compound, symmetry, case, observed, method, remark, result
trigonal HfTe2, No. 164, "[1-100] axis strained by -4.5%, remaining dimensions unchanged", -, optB88-vdW, -, frequency of the lowest Γ-point optical mode (negative values denote imaginary frequencies) 81.37 cm-1
tetragonal BaZrAg2Sb4, No. 99, -, -, LDA, -, cell volume per atom 24.7 Å3/atom
W4SeTe7, P3m1, -, -, HSE06@PBE, -, calculated E_gap 1.04 eV
orthorhombic Mn5FeGe2, No. 38, -, -, PBEsol, -, formation energy from the elements -0.11 eV atom⁻¹
CrSi2, P6422, -1.2% uniaxial strain along [0001], "unstrained CrSi2 (C40, P6222): density = 4.988 g/cm³ (X-ray); unstrained CrSi2 (P6222): a = 4.422 Å", PBEsol, -, lattice parameter along the a axis 4.378 angstrom; unit cell dimension c 6.239 angstrom; crystal density 5.202 g/cm³; mean distance to the closest neighbouring atom 2.433 angstrom; shortest Si–neighbor distance in the first coordination shell 2.433 angstrom; longest Si–neighbour distance in the first coordination sphere 2.529 angstrom
GdLaRu4Si4, Cmmm, +1% biaxial strain in the (010) plane, -, PBE, -, magnetic moment per atom 0.71 μ_B/atom
monoclinic In3BSb4, No. 6, -, -, PET-OMat-S (machine-learned potential), without LO-TO splitting, top zone-centre optical mode 495 cm-1
tetragonal KLaHf2O6, No. 123, -, -, PBEsol, -, formation energy from the elements -3.35 eV atom⁻¹
orthorhombic Mo5Ag2, No. 69, "(001) biaxial strain, ε = -0.75%", -, PET-OMat-S (machine-learned potential), -, strain energy 2.031 meV/atom; half-trace of the in-plane stress tensor (compression negative) -2.722 GPa
orthorhombic CdZnSSe, No. 25, -, -, PET-MAD-S 1.6 (machine-learned potential), -, frequency of the lowest Γ-point optical mode (negative values denote imaginary frequencies) 62.84 cm-1
monoclinic HfPtS4, No. 10, "biaxially strained by +1.5% in the (100) plane, cell otherwise fixed", -, r2SCAN+D3(BJ), -, effective mass of electrons 0.45 m_e
Hf3SnO8, P-43m, -, -, LDA, -, cell volume per atom 10.6 Å3/atom
hexagonal Ag3I2Br, No. 187, -, -, PBE, without LO-TO splitting, top zone-centre optical mode 105 cm-1
Ti4ZnSnN2, P-6m2, -1% biaxial strain in the (0001) plane, -, LDA, -, perpendicular strain ε_⊥ along the (0001) normal 0.846 %
rhombohedral Ga2AlB3N6, No. 146, under an applied pressure of 6 GPa, -, LDA, -, effective mass of electrons 0.32 m_e
rhombohedral PbMg3S4, No. 160, under an applied pressure of 1 GPa, -, PBE, -, calculated E_gap 1.56 eV
monoclinic IrPd2Au3, No. 12, -, -, PBEsol, -, shortest Au–neighbor distance in the first coordination shell 2.786 angstrom; longest Au–neighbour distance in the first coordination sphere 2.839 angstrom
Ga2PSb, P3m1, -, -, PBE, -, DOS near E_F (about ±0.2 eV) 0.059 states/eV per atom
trigonal SnSi2, No. 156, -, -, MS2, -, DOS near E_F (about ±0.4 eV) 0.056 states/eV per atom
GeSb2Te4, -, isolated sheet, -, r2SCAN, -, E_vac − E_CBM 4.19 eV
orthorhombic Mg4V2O7, No. 64, -, -, r2SCAN, -, magnetic moment per atom 0.00 μ_B/atom
monoclinic Ni3Ag3Bi2, No. 6, -, -, PBEsol, -, DOS near E_F (about ±0.2 eV) 0.556 states/eV per atom
trigonal ordered HgS0.5Se0.5, No. 156, "(0001) biaxial strain, ε = +2.4%", -, PET-OMat-S (machine-learned potential), -, strain energy 7.994 meV/atom; half-trace of the in-plane stress tensor (compression negative) 1.810 GPa
Heusler Co2FeIn, -, -, -, PBE, -, formation energy from the elements 0.07 eV atom⁻¹